monoclinic HfO2 (P21/c), Lu on Hf's site next to S on O's site, charge 0, spin 1/2, on the O site with 3 Hf at a mean 2.08 Å, about C1 symmetry, nucleus: O with 3 Hf at 2.12 to 2.24 Å and 1 Lu at 2.29 Å, 2.89 Å from the atom with the most spin | r2SCAN on HSE06 geometries (remark: this charge is never the stable one; in a test radical the isotropic part was over 25% off the all-electron value) | isotropic ¹⁷O hyperfine coupling a -17.1 MHz | axial ¹⁷O hyperfine coupling b (A∥ = a + 2b) -6.96 MHz
monoclinic ZrO2 (#14), Ag substitutional on Zr, charge 0, spin 1/2, about C1 symmetry, nucleus: O with 3 Zr at 2.08 to 2.18 Å, 2.7 Å from the atom with the most spin | DD-PBE0 on HSE06 geometries (remark: a lower, rearranged state exists) | isotropic ¹⁷O hyperfine coupling a -3.80 MHz | axial ¹⁷O hyperfine coupling b (A∥ = a + 2b) -4.42 MHz | quadrupole coupling eQVzz/h of ¹⁷O 0.99 MHz | net spin on the atom (in its Voronoi cell) 0.024 electrons
rutile TiO2 (P42/mnm), Co on Ti's site, charge +2, spin 3/2, about Cs symmetry, nucleus: O with 3 Ti at 1.94 to 1.97 Å, 3.31 Å from the atom with the most spin, mean of 2 alike | DD-PBE0 on HSE06 geometries (remark: a lower, rearranged state exists) | isotropic ¹⁷O hyperfine coupling a -0.94 MHz | axial ¹⁷O hyperfine coupling b (A∥ = a + 2b) -1.27 MHz | quadrupole coupling eQVzz/h of ¹⁷O 1.43 MHz | net spin on the atom (in its Voronoi cell) 0.020 electrons
MgO, Ti substitutional on Mg, charge 0, spin 1, about C2h symmetry, nucleus: O with 6 Mg at 2.10 to 2.11 Å, 4.7 Å from the atom with the most spin, mean of 12 alike | r2SCAN on HSE06 geometries (remark: in a test radical the isotropic part was over 25% off the all-electron value) | isotropic ¹⁷O hyperfine coupling a -0.42 MHz | axial ¹⁷O hyperfine coupling b (A∥ = a + 2b) -0.13 MHz
HfZrO4 (Pc), Sr on Hf's site next to a vacancy of O, polar orthorhombic phase, Hf and Zr in alternate (001) planes, charge -1, spin 1/2, on the O site with 2 Hf and 1 Zr at a mean 2.11 Å, about C1 symmetry, nucleus: O with 2 Hf at 2.03 to 2.23 Å and 1 Zr at 2.15 Å, 4.03 Å from the atom with the most spin | r2SCAN on HSE06 geometries (remark: in a test radical the isotropic part was over 25% off the all-electron value) | isotropic ¹⁷O hyperfine coupling a -8.81 MHz | axial ¹⁷O hyperfine coupling b (A∥ = a + 2b) -2.22 MHz
β-Ga2O3 (C2/m), Mg on Ga's site next to interstitial Ga, charge +1, spin 1/2, on the Ga site with 6 O at a mean 2.00 Å, about C1 symmetry, nucleus: O with 3 Ga at 1.82 to 1.84 Å, 1.82 Å from the atom with the most spin | r2SCAN on HSE06 geometries (remark: this charge is never the stable one; in a test radical the isotropic part was over 25% off the all-electron value) | isotropic ¹⁷O hyperfine coupling a -88.1 MHz | axial ¹⁷O hyperfine coupling b (A∥ = a + 2b) -7.72 MHz
sapphire (Al2O3), complex formed by a Cl substitutional on O and a Si substitutional on Al, charge +1, spin 1/2, about C1 symmetry, nucleus: O with 1 Si at 1.68 Å and 3 Al at 1.88 to 2.12 Å, 1.68 Å from the atom with the most spin | r2SCAN on HSE06 geometries (remark: this charge is never the stable one; in a test radical the isotropic part was over 25% off the all-electron value) | isotropic ¹⁷O hyperfine coupling a -94.2 MHz | axial ¹⁷O hyperfine coupling b (A∥ = a + 2b) -8.40 MHz
HfSiO4 (#141), complex formed by a B substitutional on Si and a Si antisite on the Hf site, charge -2, spin 1/2, about Cs symmetry, nucleus: O with 1 Si at 1.61 Å and 1 Hf at 2.10 Å, 2.37 Å from the atom with the most spin, mean of 2 alike | r2SCAN on HSE06 geometries (remark: in a test radical the isotropic part was over 25% off the all-electron value) | isotropic ¹⁷O hyperfine coupling a -88.4 MHz | axial ¹⁷O hyperfine coupling b (A∥ = a + 2b) -6.05 MHz
ZrSiO4 (#141), complex formed by a P substitutional on Si and a Zr vacancy, charge 0, spin 1/2, about C1 symmetry, nucleus: O with 1 Si at 1.70 Å and 1 Zr at 2.38 Å, with the most spin | r2SCAN on HSE06 geometries (remark: this charge is never the stable one; in a test radical the isotropic part was over 25% off the all-electron value) | isotropic ¹⁷O hyperfine coupling a -89.6 MHz | axial ¹⁷O hyperfine coupling b (A∥ = a + 2b) -123 MHz
wurtzite ZnO (P63mc), Cu on Zn's site next to N on O's site, charge +3, spin 1/2, about Cs symmetry, nucleus: O with 1 N at 1.25 Å, 1.25 Å from the atom with the most spin | PBEsol on HSE06 geometries (remark: may be spin-contaminated) | isotropic ¹⁷O hyperfine coupling a -9.69 MHz | axial ¹⁷O hyperfine coupling b (A∥ = a + 2b) 24.3 MHz | quadrupole coupling eQVzz/h of ¹⁷O -6.65 MHz | net spin on the atom (in its Voronoi cell) 0.271 electrons
A-type La2O3, complex formed by a N substitutional on O and an Y substitutional on La, charge 0, spin 1/2, on the O site with 6 La at a mean 2.73 Å, about Cs symmetry, nucleus: O with 4 La at 2.36 to 2.45 Å, 5.01 Å from the atom with the most spin, mean of 2 alike | r2SCAN on HSE06 geometries (remark: in a test radical the isotropic part was over 25% off the all-electron value) | isotropic ¹⁷O hyperfine coupling a -2.71 MHz | axial ¹⁷O hyperfine coupling b (A∥ = a + 2b) -1.44 MHz
cubic Y2O3, complex formed by an O vacancy and an Y vacancy, charge -2, spin 1/2, on the Y site with 6 O at a mean 2.28 Å, about C1 symmetry, nucleus: O with 4 Y at 2.25 to 2.30 Å, 6.26 Å from the atom with the most spin | DD-PBE0 on HSE06 geometries | isotropic ¹⁷O hyperfine coupling a -9.79 MHz | axial ¹⁷O hyperfine coupling b (A∥ = a + 2b) -1.60 MHz | quadrupole coupling eQVzz/h of ¹⁷O -0.82 MHz | net spin on the atom (in its Voronoi cell) 0.011 electrons
α-quartz SiO2, complex formed by a Ge substitutional on Si and a S substitutional on O, charge -1, spin 1/2, about C1 symmetry, nucleus: O with 2 Si at 1.61 Å, 3.42 Å from the atom with the most spin | DD-PBE0 on HSE06 geometries (remark: a lower, rearranged state exists) | isotropic ¹⁷O hyperfine coupling a -7.92 MHz | axial ¹⁷O hyperfine coupling b (A∥ = a + 2b) -0.88 MHz | quadrupole coupling eQVzz/h of ¹⁷O -5.59 MHz | net spin on the atom (in its Voronoi cell) 0.017 electrons
antiferrodistortive SrTiO3, vanadium substitutional on Ti, charge 0, spin 1/2, about C1 symmetry, nucleus: O with 1 Ti at 1.89 Å, 1 V at 2.02 Å and 2 Sr at 2.69 to 2.70 Å, 2.02 Å from the atom with the most spin | r2SCAN on HSE06 geometries (remark: some of the distortion may be the host's own; in a test radical the isotropic part was over 25% off the all-electron value) | isotropic ¹⁷O hyperfine coupling a 1.83 MHz | axial ¹⁷O hyperfine coupling b (A∥ = a + 2b) -0.35 MHz
rutile SnO2 (P42/mnm), Nb on Sn's site next to Zn on Sn's site, charge +1, spin 1, about C1 symmetry, nucleus: O with 2 Sn at 2.15 to 2.17 Å and 1 Zn at 2.32 Å, with the most spin | r2SCAN on HSE06 geometries (remark: in a test radical the isotropic part was over 25% off the all-electron value) | isotropic ¹⁷O hyperfine coupling a -49.5 MHz | axial ¹⁷O hyperfine coupling b (A∥ = a + 2b) -61.8 MHz
Si2N2O (#36), complex formed by a F substitutional on O and a P substitutional on Si, charge +1, spin 1/2, about C1 symmetry, nucleus: O with 2 Si at 1.61 to 1.63 Å, 2.98 Å from the atom with the most spin | DD-PBE0 on HSE06 geometries | isotropic ¹⁷O hyperfine coupling a -4.62 MHz | axial ¹⁷O hyperfine coupling b (A∥ = a + 2b) -2.60 MHz | quadrupole coupling eQVzz/h of ¹⁷O -5.24 MHz | net spin on the atom (in its Voronoi cell) 0.027 electrons
c-In2O3, complex formed by a F substitutional on O and a Zn substitutional on In, charge +1, spin 1/2, on the In site with 6 O at a mean 2.19 Å, about C1 symmetry, nucleus: O with 1 Zn at 2.05 Å and 3 In at 2.24 to 2.39 Å, 2.57 Å from the atom with the most spin | PBEsol on HSE06 geometries | isotropic ¹⁷O hyperfine coupling a -25.9 MHz | axial ¹⁷O hyperfine coupling b (A∥ = a + 2b) -46.1 MHz | quadrupole coupling eQVzz/h of ¹⁷O -5.68 MHz | net spin on the atom (in its Voronoi cell) 0.303 electrons